Calculated properties

When the (100) facet of tetragonal LaZnSbO (space group P4/nmm, tetragonal) (t$_{film}$ = 8.4 Å) is calculated with optB88-vdW (remark: doubtful: it includes the strain energy of another functional's geometry), the E$_{surf}$ is 0.93 J/m^2.
We ran DFT-PBEsol on the (001) facet of C54 TiSi$_{2}$ (t$_{film}$ = 6.4 Å) (remark: doubtful: it includes the strain energy of another functional's geometry) and found that its E$_{surf}$ is 2.26 J/m^2.